Simulation summary

According to PBEsol, a neutral Sn-on-Ag antisite in Au2AgIn2Sn (space group P-4m2) (24-atom cell, from the pure elements) (remark: doubtful) has a ΔEf of -0.72 eV.

At the CHGNet 0.3.0+D3(BJ) (machine-learned potential) level, a (10-10) slab of trigonal SrSiV2O8 (space group P-3) (4.6 Å film) shows a surface energy of 0.58 J m-2.